First-principles data

1. Al3Ti [I4/mmm], randomly placed Ti atoms on Al sites, D022 structure, 6.2 per 100 lattice sites, or 8% of the Al sites: DFT-PBEsol density 3.54 g/cm³, volume change from the perfect crystal with as many sites (uncertain by 0.5 points or more) 1.0 %
2. Pca2₁ Hf0.5Zr0.5O2 with 3.12% Be on cation sites, compensated by vacancies on 1.56% of O sites, (111) film, in-plane biaxial strain +2%, a single quasi-random Zr16Hf15BeO63 configuration: r2SCAN+rVV10 density 7.805 g/cm³, effective polar phonon frequency 281 cm-1
3. Pca2₁ Hf0.5Zr0.5O2 with 6.25% Ba on cation sites, compensated by vacancies on 3.12% of O sites, (001) film, in-plane biaxial strain +2%, a single quasi-random Hf15Zr15Ba2O62 configuration: r2SCAN+rVV10 density 7.846 g/cm³, effective polar phonon frequency 271 cm-1
4. Pca2₁ Hf0.5Zr0.5O2 with 3.12% Zn on cation sites, compensated by vacancies on 1.56% of O sites, (111) film, in-plane biaxial strain -2%, a single quasi-random Zr16Hf15ZnO63 configuration: r2SCAN+rVV10 density 8.240 g/cm³, effective polar phonon frequency 315 cm-1
5. Y-doped wurtzite AlN with Y on 16.7% of cation sites, (0001) film, in-plane biaxial strain +1%, a single quasi-random Al40Y8N48 configuration: r2SCAN+rVV10 density 3.687 g/cm³, effective polar phonon frequency (perpendicular to c) 587 cm-1, effective polar phonon frequency (along c) 508 cm-1
6. P42/nmc-phase Hf0.25Zr0.75O2 with 4.69% O-site vacancies left uncompensated, zero stress, one Zr24Hf8O61 special quasirandom structure (SQS): r2SCAN+rVV10 density 7.175 g/cm³, effective polar phonon frequency 197 cm-1
7. Pca2₁ HfO2 with 9.38% Mn on cation sites, compensated by vacancies on 4.69% of O sites, zero stress, one Hf29Mn3O61 special quasirandom structure (SQS): r2SCAN+rVV10 (remark: the polar phase is strongly distorted) density 9.924 g/cm³, effective polar phonon frequency 247 cm-1
8. tetragonal P42/nmc HfO2 with Sc substituting 3.12% of the cation sites and H substituting 1.56% of the anion sites, zero stress, one Hf31ScO63H special quasirandom structure (SQS): r2SCAN+rVV10 density 10.394 g/cm³, effective polar phonon frequency 151 cm-1
9. solid C16H48SSi8 (SMILES C[Si](C)(C)[Si]1([Si](C)(C)C)S[Si]([Si](C)(C)C)([Si](C)(C)C)[Si](C)(C)[Si]1(C)C), molecular crystal, space group P2/c, Z = 2 in the primitive cell: rev-vdW-DF2 density 1.062 g/cm³, lattice constant along the unique axis 8.629 Å
10. cubic Ni1 Si2 [Fm-3m, no. 225], O atoms dispersed at random in the lattice interstices, defect-to-lattice-site ratio 5.8:100: DFT-PBEsol (remark: not fully relaxed) density 4.75 g/cm³, volume change from the perfect crystal with as many sites (uncertain by 0.5 points or more) 5.0 %
11. Mg and Ta co-doped wurtzite AlN (16.7% and 8.33% of cation sites, respectively), (0001) film, in-plane biaxial strain +1%, a single quasi-random Al36Mg8Ta4N48 configuration: r2SCAN+rVV10 density 3.983 g/cm³, effective polar phonon frequency (perpendicular to c) 619 cm-1, effective polar phonon frequency (along c) 553 cm-1
12. Pca2₁ Hf0.5Zr0.5O2 with 12.5% La on cation sites, compensated by vacancies on 3.12% of O sites, (111) film, in-plane biaxial strain +2%, a single quasi-random Hf14Zr14La4O62 configuration: r2SCAN+rVV10 (remark: the polar phase is strongly distorted) density 7.755 g/cm³, effective polar phonon frequency 252 cm-1
13. cubic C1 Ta1 [Fm-3m, no. 225], randomly distributed Al_Ta substitutional defects, 12% of Ta sites, equivalent to 5.8 per 100 total lattice sites: DFT-PBEsol density 13.4 g/cm³, volume change from the perfect crystal with as many sites (uncertain by 0.5 points or more) -1.3 %
14. Pca2₁ HfO2 with 3.12% Ca on cation sites, compensated by vacancies on 1.56% of O sites, (001) film, in-plane biaxial strain -2%, a single quasi-random Hf31CaO63 configuration: r2SCAN+rVV10 density 10.545 g/cm³, effective polar phonon frequency 326 cm-1
15. monoclinic (P21/c) HfO2 with Al on 6.25% of the cation sites and compensating vacancies on 1.56% of the O sites, clamped to the polar phase's (001) plane at -1% biaxial strain, in its own lowest orientation, one quasi-random Hf30Al2O63 cell: r2SCAN+rVV10 density 9.964 g/cm³, effective polar phonon frequency 351 cm-1
16. orthorhombic Si1 Ti1 [Pnma, no. 62], randomly distributed Ti_Si substitutional defects, 12% of Si sites, equivalent to 6.2 per 100 total lattice sites: DFT-PBEsol density 4.38 g/cm³, volume change from the perfect crystal with as many sites (uncertain by 0.5 points or more) 2.4 %
17. solid Ru(C18H30)(cod) (C18H30 has SMILES CCc1c(CC)c(CC)c(CC)c(CC)c1CC), molecular crystal, space group P-1, Z = 2 in the primitive cell: rev-vdW-DF2 density 1.397 g/cm³
18. cubic Ir [Fm-3m, no. 225], randomly distributed Cu_Ir substitutional defects, defect-to-lattice-site ratio 2.9:100: DFT-PBEsol density 22.3 g/cm³, volume change from the perfect crystal with as many sites (uncertain by 0.5 points or more) -0.4 %
19. ZnO (wurtzite), Y content 8.33% of cation sites, compensating cation vacancies 4.17% of cation sites, zero stress, one Zn42Y4O48 special quasirandom structure (SQS): r2SCAN+rVV10 density 5.655 g/cm³
20. polar orthorhombic (Pca21) ZrO2 with V on 12.5% of the cation sites and N on 6.25% of the anion sites, stress-free, one quasi-random Zr28V4O60N4 cell: r2SCAN+rVV10 (remark: the polar phase is strongly distorted; a more distorted form of the stress-free polar phase is lower) density 5.772 g/cm³, effective polar phonon frequency 288 cm-1
21. La,Ta-codoped polar orthorhombic Hf0.5Zr0.5O2 (Pca2₁) with 6.25% La and 6.25% Ta on the cation sites, (001) film, in-plane biaxial strain -2%, a single quasi-random Hf14Zr14La2Ta2O64 configuration: r2SCAN+rVV10 density 8.491 g/cm³, effective polar phonon frequency 310 cm-1
22. In-doped wurtzite Ga0.75Sc0.25N with In on 4.17% of cation sites, zero stress, one Ga34Sc12In2N48 special quasirandom structure (SQS): r2SCAN+rVV10 density 5.424 g/cm³, effective polar phonon frequency (perpendicular to c) 538 cm-1, effective polar phonon frequency (along c) 478 cm-1
23. C/O co-substituted wurtzite-type Al0.75Sc0.25N with anion fractions x_C = 2.08% and x_O = 2.08%, zero stress, one Al36Sc12CN46O special quasirandom structure (SQS): r2SCAN+rVV10 density 3.365 g/cm³, effective polar phonon frequency (perpendicular to c) 627 cm-1, effective polar phonon frequency (along c) 497 cm-1
24. TaN [Fm-3m], randomly placed H atoms on N sites, 5.8 per 100 lattice sites, or 12% of the N sites: DFT-PBEsol (remark: the perfect host distorts too) density 15.5 g/cm³, volume change from the perfect crystal with as many sites (uncertain by 0.5 points or more) -0.9 %
25. solid Ti(C5Me5)(C3H3N2)Cl2 (C3H3N2 has SMILES c1cn[n-]c1), molecular crystal, space group P21/c, Z = 4 in the primitive cell: rev-vdW-DF2 density 1.498 g/cm³, lattice constant along the unique axis 15.993 Å
26. solid Mo(dmamp)2(NtBu)2, P-1 molecular solid, 2 f.u. in each primitive cell, hypothetical packing borrowed from the analogous tungsten compound: rev-vdW-DF2 density 1.250 g/cm³
27. cubic Hf1 N1 [Fm-3m, no. 225], randomly distributed S_N substitutional defects, 24% of N sites, equivalent to 12.0 per 100 total lattice sites: DFT-PBEsol density 13.0 g/cm³, volume change from the perfect crystal with as many sites (uncertain by 0.5 points or more) 11.4 %
28. amorphous form of TiB2, nspin = 1: DFT-r2SCAN (remark: not checked against measurements; a learned potential made the glass) density 4.17 g/cm³, density of states at the Fermi level 0.28 states/(eV atom)
29. In-doped wurtzite AlN with In on 8.33% of cation sites, (0001) film, in-plane biaxial strain +3%, a single quasi-random Al44In4N48 configuration: r2SCAN+rVV10 density 3.587 g/cm³, effective polar phonon frequency (perpendicular to c) 604 cm-1, effective polar phonon frequency (along c) 566 cm-1
30. tetragonal (P42/nmc) Hf0.5Zr0.5O2 with Sc on 6.25% of the cation sites and W on 3.12% of the cation sites, stress-free, one quasi-random Zr15Hf14Sc2WO64 cell: r2SCAN+rVV10 density 8.063 g/cm³, effective polar phonon frequency 193 cm-1
31. monoclinic Al8 Mo3 [C2/m, no. 12], chemical (antisite) disorder, long-range atomic order 0.01, ordered limit 1, random limit 0: DFT-PBEsol (remark: a cell changed shape, which a film might not allow) density 4.95 g/cm³, volume change from the perfect crystal with as many sites (uncertain by 0.5 points or more) 3.6 %
32. HfO2 in the polar orthorhombic phase (space group Pca2_1, No. 29) with uncompensated V_O on 3.12% of O sites, fully relaxed Hf32O62 supercell: r2SCAN+rVV10 density 10.558 g/cm³, effective polar phonon frequency 315 cm-1